Computed values

GGA-PBEsol predicts that Be₃CdS₄ in No. 215 (at the lattice parameters of Be₃ZnS₄) has a B_0 of 114 GPa. TPSS predicts that Hf3TiC2S2 in P-3m1 (remark: doubtful: the average over energy may be far from the value at the Fermi level itself, and can even change the other way) has an electronic density of states near the Fermi level (within about 0.4 eV) of 0.220 states/eV per atom. PET-OMat-S (machine-learned potential) gives NaCu₂InTiSe₄ in No. 111 a lowest ω_opt(Γ) (< 0 if imaginary) of 53.69 cm^-1. SevenNet-0 (machine-learned potential) gives Cu₂PbSeTe₂ in No. 36 an average volume per atom of 29.0 Å^3/atom. WC predicts that MgZnSe2 in Pmc21 has a calculated electronic band gap of 1.74 eV. GGA-PBEsol gives nickel metaborate in No. 15 (up-down-up-down spin configuration) a largest local spin magnetic moment μ_spin of 1.582 μB and a ΔE with respect to the FM-start solution of -0.492 meV per Ni atom. r2SCAN+D3(BJ) predicts that TaW₂S₆ in No. 8 has a cell length a of 12.28 angstrom, a b-axis lattice constant of 3.230 angstrom, a lattice parameter c of 9.617 angstrom, a density ρ of 7.475 g/cc, an average nearest-neighbor distance ⟨d_NN⟩ of 2.411 angstrom and a lattice parameter β (conventional cell) of 120.3 deg. GGA-PBEsol gives Ga₄N₂AsSb in No. 115 an average volume per atom of 17.6 Å^3/atom. HSE gives PtIn₂GeO₆ in No. 146 (+2.4% uniaxial strain parallel to [0001]) a calculated electronic band gap of 0.00 eV. SCAN+rVV10 predicts that cubic perovskite CaNbO₃ in No. 221 has an electronic density of states near the Fermi level (within about 0.2 eV) of 0.235 states/eV per atom. GGA-PBEsol predicts that Sc₂TeS in No. 160 ((10-10) plane strained biaxially by +2%) (remark: doubtful: the k-mesh, or the interpolation on it, may be too coarse) has an electronic density of states near the Fermi level (within about 0.2 eV) of 0.222 states/eV per atom and a mean magnitude of the group velocity on the Fermi surface of 2.870 10⁵ m/s. r²SCAN predicts that titanium monosilicide in No. 65 (uniaxial ε_[001] = +1.5%, ε_⊥ = 0) has a calculated electronic band gap of 0.00 eV. Experiment gives unstrained TiSi (Pnma) a band gap of 0 eV (metallic, no gap).